Simulation summary

[r2SCAN+U+rVV10 shifted to the HSE06 gap] NaTl2MnCl6 (I4/m): refractive index at 589 nm (across c) = 2.08, refractive index at 589 nm (along c) = 1.81
[r2SCAN] Ba2InGa2 (No. 15): energy of formation = -0.48 eV per atom
[r2SCAN+rVV10] CsLiHg2Cl6 (R-3): distance to the next valence band = 0.00 eV
[r2SCAN] Ta2Ir2InSb (I-42d): shear modulus = 79.8 GPa, Young's modulus = 211 GPa, Poisson ratio = 0.32, density = 13.7 g/cm³, hydrostatic bulk modulus = 195 GPa, universal anisotropy index = 0.03